First-principles data

Compound  System  Method  Remark  Result
gas-phase dissociation Si(nPr)(OMe)⁻ → Si(OMe)⁻ + nPr  -  ωB97M-V//ωB97X-D3(BJ)  not checked against measurements  ΔE_diss(0 K) 2.73 eV
gaseous InEt(hmds)  name: (bis(trimethylsilyl)amido)(ethyl)indium  binary-encounter-Bethe (BEB) theory on Hartree-Fock orbitals with an ωB97M-V threshold  not checked against measurements  ⟨σ_ion v⟩ for Maxwellian electrons at kT_e = 2 eV 1.2e-15 m³/s; ⟨σ_ion v⟩ for Maxwellian electrons at kT_e = 3 eV 7.6e-15 m³/s; ⟨σ_ion v⟩ for Maxwellian electrons at kT_e = 5 eV 4.6e-14 m³/s; ⟨σ_ion v⟩ for Maxwellian electrons at kT_e = 10 eV 2.4e-13 m³/s
silicon (100)-(2×1) with a single hydrogen on each dimer atom  etch step H2O2(g) → H2O (near the surface, with no covalent bond to it) + O (on the site's own Ge and its neighbour Si), with the surface's Ge-Si (the named bond) parted (the first reaction of H2O2 near the Ge-Si dimer bond of (*Si)2(*SiH)GeH; Ge in place of the reacting Si atom), 1.18 nm^2 surface supercell  rev-vdW-DF2//r2SCAN+rVV10  r2SCAN+rVV10 missed its lab check on barriers; another bond may react more easily  reaction barrier with respect to the adsorbed reactant 0.56 eV; relative energy of the transition state, with the separated reactants as zero 0.35 eV; energy barrier for the back reaction 4.78 eV; maximum energy climb along the reaction path, from any state to a later one 0.56 eV
gas-phase reaction WOF2 → WOF + F  -  ωB97M-V//PBE0-D3(BJ)  -  reaction enthalpy at 298 K 587.2 kJ mol⁻¹
amorphous indium-gallium oxide (3:1 In:Ga)  O atom (neighbours Ga at 1.86 Å (which has 4 O), Ga at 1.88 Å (4 O), In at 2.43 Å (6 O)), quenched structure 2, no defects, broadening of 1 eV, energy axis shifted so the ZnO peak matches experiment  r2SCAN with half a core hole  not checked against measurements; a learned potential made the glass  oxygen K-edge photoabsorption cross section at peak 1 of 2 1.23 Mb; peak absorption cross section at the oxygen K edge (2nd peak out of 2) 0.82 Mb
α-cristobalite SiO2(101) surface with 2.4 OSi(CH3)3 and 2.4 OH groups per nm²  C atom (in a molecule with no bond to the surface; bonded to 3 H and C; one of 2 alike) of intact adsorbed iPrOH, adsorbed at an areal density of 0.61/nm²  PBEsol ΔSCF on r2SCAN+rVV10 geometries  not checked against measurements; one of several forms of this termination  core-level C 1s binding-energy shift (relative to C bonded to 3 H and C in gaseous iPrOH) -1.09 eV
gas-phase oxidative addition of HCl to Ru(CH2CHCHCH2)(CO)2 to form RuH(CH2CHCHCH2)Cl(CO)2  -  PBE0-D3(BJ)//ωB97X-D3(BJ)  the same calculation in ωB97M-V missed its lab check on activation energies; part of the path wasn't followed, so the barrier may be higher  activation enthalpy at 298 K relative to the separated reactants on the singlet surface -24.2 kJ mol⁻¹
F at an interstitial site in amorphous Ga-Zn oxide (Ga:Zn = 1:5 at. ratio)  fluoride site in the -1 state, F bound to 3 Zn (1.98, 2.14, 2.49 Å), EF at the CB edge, vs. ½F2  HSE06  a learned potential made the glass; not checked against measurements; one site in one model  energy of formation for charge state -1 -3.61 eV